antifluorite Mg$_{2}$C, (001)-plane biaxial strain: -0.75%
functional: PBEsol+D3(BJ)
computed smallest direct gap: 1.795 eV

Ge$_{4}$STe$_{3}$ (R3m, rhombohedral), (0001)-plane biaxial strain: +1%
functional: hybrid DFT (HSE06)
computed smallest direct gap: 0.403 eV

La4ScGa3O12 (P-1)
functional: rMS-RPBEl
computed smallest direct gap: 4.767 eV

Mg2Hg2ZnTe5 (I-4m2), -1% biaxial strain in the (001) plane
functional: DFT (PBEsol)
computed smallest direct gap: 0.498 eV

Na3TaF8 (C2/c), at 2 GPa
functional: HSE03
computed smallest direct gap: 6.880 eV

zinc telluride ZnTe (P6$_{3}$/mmc, hexagonal)
functional: DFT (r2SCAN)
remark: doubtful: it relaxed to a cell whose proportions differ from the given one's by over 8%
computed smallest direct gap: 0.348 eV
experimental value: ZnTe (F-43m): band gap = 2.26 eV (298 K)

In3Ga3NP4As (P1), +1.5% biaxial strain in the (010) plane
functional: DFT (r2SCAN)
computed smallest direct gap: 0.487 eV

MgV$_{2}$O$_{2}$F$_{8}$ (C2/m, monoclinic), (001)-plane biaxial strain: -1%
functional: HSE06+D3
computed smallest direct gap: 5.487 eV
energy relative to the unstrained cell: 1.063 meV/atom
mean in-plane stress, positive in tension: -0.846 GPa